ordered Na₂Al₀.₅In₀.₅I₃ in C2/m, monoclinic by PET-OMat-S (machine-learned potential) → E_form -1.01 eV atom⁻¹
scheelite-type YVO₄ by DFT-LDA → E_form -3.33 eV atom⁻¹